First-principles data

Compound, Symmetry, System, Method, Remark, Result
vitreous HfSiO4, -, "reaction Hf-O + H2S → Hf-SH + H-O of one molecule with one Hf-O bond, one site selected for low TS energy, d(Hf–O) = 2 Å, ∠Hf–O–Si = 164°, attacked Hf with 6 O neighbors, leaving O with 1 Si and 1 Hf", transition-state theory on r2SCAN+rVV10, not checked against measurements; a learned potential made the glass; other bonds change too; may be several orders of magnitude too high; the search is unsure in glasses with a metal; the attacked bond doesn't fully break; a higher saddle may lie on the way; no tunnelling or back reaction, "intrinsic rate constant at 25 °C with the molecule in place at the bond (log10 of the value in s⁻¹) 1.9; log₁₀ of the pseudo-first-order rate constant per bond in s⁻¹, in equilibrium with gas at 1 bar and 25 °C 1.9"
amorphous InZnO_x (In/Zn = 2/1), -, "O atom (bonded to 2 In and 1 Zn; 2.72 Å from the defect) at interstitial H (charge -1; as H on metal; nearest metals In at 1.8 Å, In at 2.0 Å, Zn at 2.9 Å, Zn at 3.1 Å and In at 3.4 Å)", LAK on r2SCAN geometries, such values missed their lab check; a learned potential made the glass; usually not the lowest form at this charge, ¹⁷O quadrupole coupling constant (C_Q) 5.81 MHz
the reaction cyclo[C(CH3)(SiH3)CHCHCHCH]* → (MeCp)* + SiH3* on Si-terminated ZrSi2(021) (axes c < a < b), -, -, rev-vdW-DF2, this method missed its lab check, "energy barrier for the surface reaction from the adsorbed initial state 0.56 eV; Ea,app (from the gas-phase reactant) -0.77 eV"
bilayer of GaSe-type Ga2SeTe (Se-Ga-Ga-Te from the bottom) sliding from AbbA BaaB to AbbA CbbC stacking, -, "stacking listed bottom to top, anions in uppercase", LDA, not checked against measurements, peak interlayer shear stress (out of AbbA CbbC stacking) 355 MPa
amorphous In-Ga-Zn oxide (In:Ga:Zn = 1:4:1), -, "O atom (bonded to 3 Ga; 2.72 Å from the defect) at an O vacancy holding two H (charge +2; as one H on metal and a hydroxyl; the missing O was bonded to 2 Ga and 1 Zn; nearest metals Ga at 1.9 Å, Ga at 2.2 Å, Zn at 2.6 Å, Ga at 3.0 Å and Ga at 3.6 Å)", r²SCAN, "not checked against measurements; a learned potential made the glass; without the cell's charged background, about 0.2 eV higher per unit of positive charge; with the core hole its sign may differ", initial-state O 1s core-level binding energy shift relative to the O average in the defect-free film 0.92 eV; initial-state O 1s core-level binding energy shift relative to the same atom in the defect-free structure 0.79 eV
InP (indium(III) phosphide), No. 216, "ordered substitutional alloy with N occupying 1/8 of the P sites, In8P7N (F-43m), uncharged cell, pure shear stress on (111) along [11-2], other stresses zero", RPBE, -, Cauchy shear stress at 1.4% shear strain 0.34 GPa; Cauchy shear stress at 3.5% shear strain 0.80 GPa; Cauchy shear stress at 7% shear strain 1.52 GPa; Cauchy shear stress at 10.5% shear strain 2.13 GPa; Cauchy shear stress at 14% shear strain 2.64 GPa; Cauchy shear stress at 17.5% shear strain 3.07 GPa
wurtzite GaN, P63mc, "Mn on Ga's site next to Sn on Ga's site, charge +1, spin 2, about C1 symmetry, nucleus: Ga with 4 N at 1.92 to 1.96 Å, 3.26 Å from the atom with the most spin", DD-PBE0 on HSE06 geometries, the isotropic part lacks core polarization, isotropic hyperfine parameter a(⁶⁹Ga) 18.5 MHz; ⁶⁹Ga anisotropic hyperfine parameter b (A∥ = a + 2b) 1.15 MHz
"initially bare NiSi(010) surface (Pnma, shortest axis b) at an adsorbed N coverage of 0.9 nm⁻²", -, 1.13 nm² supercell, r2SCAN+rVV10, "a rebuilt layer, which a real surface needn't reach; from a provisional projection; the starting surface has a lower form", average N–Ni ICOHP of added N atoms bonded to 2 Ni and 2 Si -1.48 eV; mean nitrogen–nickel bond order ICOBI for newly added nitrogen bonded to 2 nickel and 2 silicon 0.21; ⟨ICOHP⟩_N–Si for added N bonded to 2 Ni and 2 Si -8.54 eV; ⟨ICOBI⟩_N–Si bond order for added N with 2 Ni and 2 Si neighbours 0.94
bare CaO(100), -, "reaction Ca* + 2 HCl(g) + pyridine(g) → Ca vacancy holding 2 H + CaCl2(py)(g) (py = pyridine) at a top Ca atom (originally bonded to 5 O), 1.37 nm² cell", RPBE//r2SCAN+rVV10, not checked against measurements, overall reaction energy per removed atom -1.30 eV
N diffusion along the coincidence interface of Ru(0001) with TiN(001), -, "matched at 16:11 surface cells, rotated by 4.3°, TiN strained by 3.1% and -0.2%", r²SCAN, this method missed its lab check; an idealized interface, diffusion barrier of interstitial N along [2-1-10] 1.47 eV; diffusion barrier of interstitial N along [01-10] 1.47 eV
one Si atom on suspended graphene with a hexagonal hexavacancy whose 6 edge carbons are substituted with O, -, -, r2SCAN+rVV10, r2SCAN+rVV10 missed the one such barrier measured; bonds of the sheet break open, "ETS for permeation (relative to the free atom) 0.00 eV; energy at the transition state for passing through, with respect to adsorption on the pristine sheet 0.57 eV"
reaction Ir(C2H4)2(acac)* → Ir(C2H4)2* + acac* on Ir(111) precovered with 5.0 C2H5 per nm², -, "1.61 nm² cell, acac: acetylacetonate", RPBE//rev-vdW-DF2, "the barrier may be too high, as the path starts above the reactants' lowest state; DFT didn't follow the whole path", "Ea,app (from the gas-phase reactant) 5.67 eV"